DFT results

ferroelectric LiNbO3, vanadium-for-lithium substitution
functional: DD-RSH-CAM
distance from the V atom to its nearest neighbour, O (charge +1): 2.11 Å
displacement of the V atom from the lattice site (charge +1): 0.16 Å
distance from the V atom to its nearest neighbour, O (charge 0): 2.10 Å
displacement of the V atom from the lattice site (charge 0): 0.15 Å
distance from the V atom to its nearest neighbour, O (charge -2): 2.10 Å
displacement of the V atom from the lattice site (charge -2): 0.27 Å

HfSiO4 (I41/amd), vanadium (V, which isn't a vacancy) on Si's site
functional: HSE06 hybrid DFT
distance from the V atom to its nearest neighbour, O (charge +1): 1.67 Å
displacement of the V atom from the lattice site (charge +1): 0.00 Å
distance from the V atom to its nearest neighbour, O (charge 0): 1.74 Å
displacement of the V atom from the lattice site (charge 0): 0.00 Å
distance from the V atom to its nearest neighbour, O (charge -1): 1.82 Å
displacement of the V atom from the lattice site (charge -1): 0.00 Å